Simulation summary

| compound | space group | system | theory | extinction ratio of the wire-grid polariser at a wavelength of 218 nm [dB] | WGP transmittance at 218 nm [%] |
|---|---|---|---|---|---|
| Pt2OS | P-4m2, #115 | gap: HSE06, wavelength: 218, period: 100, width: 30, height: 150 | Meep, on r2SCAN with the gap of HSE06 | 28.8 | 37 |